r2SCAN+rVV10 gives Y3H4Cl2 in P-3m1 a depth of a free layer's highest filled level below the vacuum's of 4.11 eV, a step in the vacuum level across a free layer of 0.00 eV, a calculated excess of a free layer's band gap over the crystal's of 0.00 eV, a net moment of a free layer of 0 μB per nm² and an exfoliation energy of 14.1 meV/Å².
r2SCAN+D4 predicts that Ta2Te in P4/nmm has a depth of a free layer's highest filled level below the vacuum's of 3.73 eV, a step in the vacuum level across a free layer of 0.00 eV, a calculated excess of a free layer's band gap over the crystal's of 0.00 eV, a net moment of a free layer of 0 μB per nm² and an exfoliation energy of 24.9 meV/Å².
r2SCAN+rVV10 gives Sc2PCl2 in P-3m1 a depth of a free layer's highest filled level below the vacuum's of 4.26 eV, a step in the vacuum level across a free layer of 0.00 eV, a calculated excess of a free layer's band gap over the crystal's of 0.00 eV, a net moment of a free layer of 0 μB per nm² and an exfoliation energy of 14.1 meV/Å².
r2SCAN+rVV10 gives 3R-tantalum carbosulfide a depth of a free layer's highest filled level below the vacuum's of 5.58 eV, a step in the vacuum level across a free layer of 0.00 eV, a calculated excess of a free layer's band gap over the crystal's of 0.00 eV, a net moment of a free layer of 0 μB per nm² and an exfoliation energy of 25.4 meV/Å².